First-principles data

* O$_{6}$SnSrTi$_{2}$ (R3, #146), at the lattice parameters of SrSnHf$_{2}$O$_{6}$: evGW0@r²SCAN theoretical energy gap 3.68 eV
* PdPt6 (R-3m): r2SCAN meta-GGA D$_{calc}$ 19.62 g/cm3, mean NN distance 2.707 Å, a 4.437 Å, c-axis lattice parameter 19.02 Å, mean first-shell distance at the Pt site 2.800 Å
* Cs3In3As2 (R-3m): DFT (PBEsol) enthalpy of formation -0.14 eV atom⁻¹
* Cu$_{2}$MgTe$_{4}$Ti (I$\bar{4}$2m, #121): WC bulk modulus 55 GPa